Formula & Space group & Case & Method & Remark & Static dielectric constant \\
\hline
Mg2HgZn2S5 & I-4m2 & at 1.5 GPa & DFT-PBEsol & - & 9.8 \\
FrTl$_2$NbS$_4$ & I$\bar{4}$2m & - & DFT-PBEsol & - & 15.0 \\
Ra$_2$SrSeS$_2$ & C2/c & - & DFT-PBEsol & - & 17.6 \\
Mg2BN2Br & C2/c & at 2 GPa & DFT-r2SCAN & - & 8.9 \\
MgCd$_2$ZnSe$_4$ & Pm & at 2 GPa & DFT-PBEsol & doubtful & 9.3 \\
La2NSeF & C2/m & - & DFT-r2SCAN & - & 19.6 \\
Ba3Sc2S6 & I4/mmm & on the lattice of Ba3Lu2S6 & DFT-r2SCAN & - & 21.4 \\
Sr2ScBiO6 & R-3 & - & DFT-PBEsol & - & 52.4 \\
yttrium niobate (YNbO$_4$) & Cmc2$_1$ & with the lattice vectors of LaNbO$_4$ & DFT-PBEsol & - & 89.5 \\
SrCa$_2$As$_2$ & P$\bar{3}$m1 & under biaxial strain of -2.4% in the (0001) plane & DFT-r2SCAN & - & 12.5 \\
Li2CdSnSe2Te2 & C2 & - & DFT-PBEsol & doubtful & 10.6 \\
SnCd4Se5 & I-4 & +1% biaxial strain in the (001) plane & DFT-PBEsol & - & 12.7 \\